the gas-phase protolysis ZrF4 + N2H4 → Zr(NH2NH)F3 + HF by transition-state theory with Eckart tunneling on ωB97M-V//ωB97X-D3(BJ) (remark: this method missed its lab check on rates) → common logarithm of the limiting high-pressure reaction probability per collision at 100 °C -9.5, common logarithm of the limiting high-pressure reaction probability per collision at 200 °C -8.4, common logarithm of the limiting high-pressure reaction probability per collision at 300 °C -7.7, common logarithm of the limiting high-pressure reaction probability per collision at 400 °C -7.2
amorphous WO₃ with 4.1 OH/nm² (model of the native oxide on W), reaction O-H* + Ru(EtCp)2 → O-Ru(EtCp)* + EtCpH (Ru(EtCp)2 = bis(ethylcyclopentadienyl)ruthenium) at a full inhibitor layer of (dimethylamino)trimethylsilane (bound by SiMe3(NMe2) + H* → SiC3H9* + C2H7N; 2.7 per nm²), less one molecule per cell,, 1.46 nm² slab cell, gas phase at 10 Pa by transition-state theory on r2SCAN+rVV10 (remark: not checked against measurements; no saddle was found; one patch of a glass that a learned potential made; the products lie above the transition state; with estimated vibrations) → log10 γ (γ = reaction probability per collision) at 250 °C -23.8
gas-phase silyl group transfer between Rh(CH₂CHCH₂)(CO)₂ and Si₂H₆ producing Rh(SiH₃)(CO)₂ and SiH₃CH₂CHCH₂ by transition-state theory with Eckart tunneling on ωB97M-V//ωB97X-D3(BJ) (remark: not checked against measurements) → common logarithm of the limiting high-pressure reaction probability per collision at 100 °C -9.9, common logarithm of the limiting high-pressure reaction probability per collision at 200 °C -9.0, common logarithm of the limiting high-pressure reaction probability per collision at 300 °C -8.4, common logarithm of the limiting high-pressure reaction probability per collision at 400 °C -8.0
the gas-phase protolysis PtCl2(CO)2 + HCOOH → Pt(HCOO)Cl(CO)2 + HCl by transition-state theory with Eckart tunneling on ωB97M-V//ωB97X-D3(BJ) (remark: this method missed its lab check on rates) → common logarithm of the limiting high-pressure reaction probability per collision at 100 °C -11.1, common logarithm of the limiting high-pressure reaction probability per collision at 200 °C -10.0, common logarithm of the limiting high-pressure reaction probability per collision at 300 °C -9.2, common logarithm of the limiting high-pressure reaction probability per collision at 400 °C -8.7